First-principles data

Formula; Theory; Remark; Binding energy (isolated defects minus complex) for neutral defects [eV]
Cl_S–V_S complex with both defects in the same S plane of free-standing monolayer 2H-MoS2; r2SCAN+rVV10; not checked against measurements; 0.55
Zr on Mo's site beside a vacancy of Se in free-standing monolayer 2H-MoSe2; r2SCAN+rVV10; not checked against measurements; 0.30